TaNb2C3 (space group P-62c) / PBEsol / energy of formation: -0.14 eV/atom
Nb2CSe2 (space group R-3m) / HSE06+D3(BJ) / energy of formation: -0.93 eV/atom
Ca$_3$CuAl$_3$Sn$_2$ (space group P$\bar{6}$2m) / PBEsol / energy of formation: -0.45 eV/atom
In3N2P (space group I-4m2) / N12 / energy of formation: 0.19 eV/atom
Zr2InS (space group R3m) / BLYP / energy of formation: -0.82 eV/atom
Hf$_2$CuPd (space group Fm$\bar{3}$m) / PBEsol / energy of formation: -0.34 eV/atom
Al5PAs2Sb2 (space group Imm2) / HSE06 / energy of formation: -0.48 eV/atom
AlB$_3$Sb$_3$As (space group Pm) / HSE06 / energy of formation: 0.27 eV/atom
In$_3$Ga$_2$Al$_2$Sb$_7$ (space group R3m) / PBEsol / energy of formation: -0.08 eV/atom
InGaSbAs (space group P4/nmm) / PBEsol / energy of formation: 0.00 eV/atom
Nb$_3$Co$_4$Cu (space group I4/mmm) / r²SCAN / energy of formation: 0.05 eV/atom
CaAl$_2$P$_2$ (space group R$\bar{3}$m) / optB88-vdW (remark: doubtful: it includes the strain energy of another functional's geometry) / energy of formation: -0.91 eV/atom
CaCd$_2$ZnO$_4$ (space group Imma) / PBEsol / energy of formation: -1.60 eV/atom
NaLiZnO$_2$ (space group P3m1) / PBEsol / energy of formation: -1.60 eV/atom
Sc$_2$InGaO$_6$ (space group P$\bar{3}$m1) / MACE-MPA-0+D3(BJ) (machine-learned potential) / energy of formation: -2.70 eV/atom
Ta2Hf5 (space group I4/mmm) / HSE06 / energy of formation: 0.14 eV/atom
Ag$_2$CuIn (space group Imm2) / PET-OMat-S (machine-learned potential) (remark: doubtful) / energy of formation: 0.02 eV/atom
Y$_2$HfO$_5$ (space group C2/c) / PBEsol / energy of formation: -3.58 eV/atom
Zn4SnTe5 (space group I4/mmm) / r²SCAN+SOC (remark: doubtful: it includes the strain energy of another functional's geometry) / energy of formation: -0.20 eV/atom
ordered Sn$_{0.25}$Ge$_{0.125}$Si$_{0.625}$ (space group R3m) / r²SCAN / energy of formation: 0.14 eV/atom
antiperovskite Ti$_3$AlC / SCAN+rVV10 / energy of formation: -0.68 eV/atom
HgIn4Sb4S (space group R3m) / BLYP (remark: doubtful: it includes the strain energy of another functional's geometry) / energy of formation: -0.15 eV/atom
ordered Hf$_{0.5}$Ti$_{1.5}$Zn (space group P4mm) / LDA / energy of formation: -0.16 eV/atom
Rb$_2$MgZnSTe$_2$ (space group Cm) / PET-OMAD-S (machine-learned potential) / energy of formation: -0.96 eV/atom
LiCuGa$_2$Se$_3$S (space group Cm) / TM (remark: doubtful: it includes the strain energy of another functional's geometry) / energy of formation: -0.68 eV/atom
GaAl$_3$P$_3$Sb (space group Pmm2) / HSE06 (remark: doubtful: it includes the strain energy of another functional's geometry) / energy of formation: -0.52 eV/atom
BaSr$_2$Au$_3$O$_6$ (space group C2/m) / SevenNet-0 (machine-learned potential) / energy of formation: -1.48 eV/atom
L10 TiGa (space group P4/mmm) / PET-MAD-S 1.6 (machine-learned potential) / energy of formation: -0.54 eV/atom
Ta$_2$NbAl$_9$ (space group Fmmm) / MS2 (remark: doubtful: it includes the strain energy of another functional's geometry) / energy of formation: -0.36 eV/atom
WNbSiN (space group Pmm2) / r²SCAN+D3(BJ)-ATM / energy of formation: -0.30 eV/atom
Se$_2$Te (space group C2) / r²SCAN+D4 / energy of formation: -0.01 eV/atom
MgCaZn$_3$O$_5$ (space group Imm2) / SevenNet-l3i5 (machine-learned potential) / energy of formation: -1.91 eV/atom